Computed values

Calculations on Sr2ZnSe2F2 (P-4m2) with r2SCAN meta-GGA yield a lowest optical phonon at the zone centre (negative if imaginary) of 80.18 cm⁻¹.